Calculated properties

Ar segregated at the Σ3 (111)[1-10] symmetric tilt grain boundary in fcc Cu, solute coverage of one atom per 0.66 nm² by RPBE (remark: only its sign in r2SCAN was checked against measurements) → Rice-Wang change in the work of separation per solute atom (negative if embrittling) (solute left where the cleavage finds it) -5.08 eV
B in an interstitial site at the NiAl(110)–Ru(0001) coincidence boundary, 1 solute per 0.93 nm², 8:15 surface unit cell match, twist angle 30°, Ru strain -0.2% and -2.2% by RPBE (remark: the same calculation in r2SCAN missed its lab check; an idealized interface, with no sites tried inside the Ru; the conductor would break within itself first) → Rice-Wang change in the work of separation per solute atom (negative if embrittling) (solute on the Ru fracture surface) 0.24 eV
Mn-segregated Rh(111)/TiN(001) coincidence interface, one solute per 1.00 nm² of interface, lattice-matched at 16:11 surface cells with a 4.3° twist, mismatch strain of 2.4% and -0.8% taken up by TiN by DFT-r2SCAN (remark: this method missed its lab check; an idealized interface, with no sites tried inside the TiN; the host has moments that may be an artifact) → Rice-Wang change in the work of separation per solute atom (negative if embrittling) (solute on the Rh fracture surface) -0.17 eV, change in the work of separation per area (solute on the Rh fracture surface) -0.03 J/m²
interstitial O at the coincidence interface of tetragonal MoSi2(110) with O-terminated α-quartz SiO2(0001), one solute per 1.59 nm² of interface, lattice-matched at 9:7 surface cells with a 19° twist, mismatch strain of 4.4% and 4% taken up by SiO2 by DFT-r2SCAN (remark: this method missed its lab check; an idealized interface, with no sites tried inside the SiO2; the partner has distorted; the fracture surfaces are metastable; the conductor would break within itself first; the bare oxygen-rich face may have a lower form) → Rice-Wang change in the work of separation per solute atom (negative if embrittling) (solute on the MoSi2 fracture surface) 0.15 eV, change in the work of separation per area (solute on the MoSi2 fracture surface) 0.02 J/m²